Calculated properties

According to r2SCAN+rVV10, monoclinic K₃AgPu₂S₆ (space group C2/m) has a volume of 25.3 Å³ per atom.
According to DFT-r2SCAN, CsAcTa2O7 (space group P4/mmm) has a volume of 16.1 Å³ per atom.
At the r2SCAN+U+rVV10 level, triclinic Mn₂F₇ (space group P1̄) shows a volume of 13.2 Å³ per atom.
According to DFT-r2SCAN, orthorhombic Sc₆NbIn₅ (space group Cmmm) has a volume of 22.0 Å³ per atom.
At the DFT-r2SCAN level, monoclinic Ba₃Sr₃Ca₈ (space group C2/m) shows a volume of 50.7 Å³ per atom.
At the DFT-r2SCAN level, hexagonal CrIr₃ (space group P6₃/mmc) shows a volume of 13.7 Å³ per atom.
According to r2SCAN+U, Mn2AmCmO6 (space group Pmn21) has a volume of 12.0 Å³ per atom.
At the DFT-r2SCAN level, Y3GaN (space group Pm-3m) shows a volume of 21.2 Å³ per atom.
At the DFT-r2SCAN level, TiWB4 (space group Immm) shows a volume of 8.6 Å³ per atom.
According to r2SCAN+rVV10, C10H13N3O7 (space group P21) has a volume of 9.7 Å³ per atom.
According to DFT-r2SCAN, Sr2Ir2InSi (space group P4mm) has a volume of 24.3 Å³ per atom.
At the r2SCAN+rVV10 level, orthorhombic Na₃LiAt₄ (space group Cmmm) shows a volume of 34.1 Å³ per atom.
At the r2SCAN+rVV10 level, Tl4Sc3USe8 (space group R-3m) shows a volume of 26.8 Å³ per atom.
According to r2SCAN+rVV10, tetragonal AgInCl₄ (space group P4̄2c) has a volume of 28.5 Å³ per atom.
According to DFT-r2SCAN, monoclinic CaCr₂Se₄ (space group P2/m) has a volume of 22.9 Å³ per atom.
At the r2SCAN+rVV10 level, triclinic C₈H₂₁NO₃Se (space group P1̄) shows a volume of 7.9 Å³ per atom.
According to DFT-r2SCAN, orthorhombic LaGa₃Ge (space group Cmcm) has a volume of 20.9 Å³ per atom.
At the r2SCAN+rVV10 level, monoclinic Tl₃Ho₂TmSe₆ (space group C2/m) shows a volume of 28.0 Å³ per atom.
At the DFT-r2SCAN level, orthorhombic La₂FeC₂ (space group Pnma) shows a volume of 17.9 Å³ per atom.
At the DFT-r2SCAN level, hexagonal TmMn₆Sn₆ (space group P6/mmm) shows a volume of 19.1 Å³ per atom.
According to r2SCAN+rVV10, monoclinic RbPbHgBr₅ (space group C2/c) has a volume of 37.4 Å³ per atom.
According to r2SCAN+rVV10, rhombohedral KRaCl₃ (space group R3̄) has a volume of 37.1 Å³ per atom.
At the r2SCAN+rVV10 level, La4CBiTe (space group Cmcm) shows a volume of 30.4 Å³ per atom.
At the DFT-r2SCAN level, orthorhombic Y₅Bi (space group Cmmm) shows a volume of 31.1 Å³ per atom.